DFT results

GaAlP2 (11-20) (R-3m), t_film = 7.7 Å by DFT-HSE06 → nearest-neighbor distance averaged over all atoms 2.270 Å, slab thickness d between the centres of the outermost atoms 6.208 Å, shortest interatomic distance 2.183 Å
In2Ga2P3As, (11-20) film, about 10 Å thick (on the ordered crystal's own axes), with N for the outermost As by DFT-PBEsol → nearest-neighbor distance averaged over all atoms 2.331 Å, thickness between the outermost atoms 8.760 Å, distance from a substituted site to the nearest host atom in the film 1.853 Å
La3Pt2NiZnSn2 (010) (Amm2), t_film = 12.9 Å by DFT-r2SCAN → nearest-neighbor distance averaged over all atoms 2.806 Å, slab thickness d between the centres of the outermost atoms 11.40 Å, shortest interatomic distance 2.669 Å
La6In2Al (10-10) (P-62m), t_film = 7.3 Å by DFT-r2SCAN → nearest-neighbor distance averaged over all atoms 3.228 Å, slab thickness d between the centres of the outermost atoms 5.452 Å, shortest interatomic distance 3.172 Å
BaSrTe2 (R3m), (11-20) surface, 11.7 Å film by DFT-HSE06 → nearest-neighbor distance averaged over all atoms 3.272 Å, slab thickness d between the centres of the outermost atoms 9.529 Å, shortest interatomic distance 3.175 Å
Ni2AuSn4 (10-11) (R-3m), t_film = 10.9 Å by DFT-r2SCAN → nearest-neighbor distance averaged over all atoms 2.609 Å, slab thickness d between the centres of the outermost atoms 9.605 Å, shortest interatomic distance 2.572 Å
BeP2 (001) (C2/c), t_film = 7.5 Å by DFT-r2SCAN → nearest-neighbor distance averaged over all atoms 2.137 Å, slab thickness d between the centres of the outermost atoms 6.320 Å, shortest interatomic distance 2.050 Å
NaCl-type PuBi (110), t_film = 11.1 Å by DFT-PBEsol (remark: not the ground state) → nearest-neighbor distance averaged over all atoms 3.124 Å, slab thickness d between the centres of the outermost atoms 9.136 Å, shortest interatomic distance 3.083 Å
MgIr2Zn6 (11-20) (R-3m), t_film = 10.9 Å by DFT-r2SCAN → nearest-neighbor distance averaged over all atoms 2.490 Å, slab thickness d between the centres of the outermost atoms 9.809 Å, shortest interatomic distance 2.384 Å
YAg2Al (Fm-3m), (110) surface, 7.1 Å film by DFT-r2SCAN → nearest-neighbor distance averaged over all atoms 2.873 Å, slab thickness d between the centres of the outermost atoms 5.051 Å, shortest interatomic distance 2.841 Å
Ir2Co, (110)-oriented film, roughly 9 Å in thickness, a {100} face of the cubic parent, outermost cobalt substituted with iron by DFT-PBEsol → nearest-neighbor distance averaged over all atoms 2.529 Å, thickness between the outermost atoms 7.411 Å, distance from a substituted site to the nearest host atom in the film 2.503 Å
TaRhP (001) (Pnma), t_film = 7.1 Å by DFT-r2SCAN → nearest-neighbor distance averaged over all atoms 2.422 Å, slab thickness d between the centres of the outermost atoms 5.651 Å, shortest interatomic distance 2.293 Å
LaHfAu2Ga2 (P-6m2), (11-20) surface, 8.9 Å film by DFT-r2SCAN → nearest-neighbor distance averaged over all atoms 2.758 Å, slab thickness d between the centres of the outermost atoms 7.060 Å, shortest interatomic distance 2.518 Å
LaPbO2Cl (010) (P2_1/m), t_film = 8.2 Å by DFT-HSE06 → nearest-neighbor distance averaged over all atoms 2.395 Å, slab thickness d between the centres of the outermost atoms 6.381 Å, shortest interatomic distance 2.216 Å
Ni4Cu3Zn (I4/mmm), (100) surface, 7.9 Å film by DFT-r2SCAN → nearest-neighbor distance averaged over all atoms 2.408 Å, slab thickness d between the centres of the outermost atoms 6.407 Å, shortest interatomic distance 2.395 Å
LiLuTe2 (11-20) (P-3m1), t_film = 6.3 Å by DFT-HSE06 → nearest-neighbor distance averaged over all atoms 2.842 Å, slab thickness d between the centres of the outermost atoms 4.467 Å, shortest interatomic distance 2.772 Å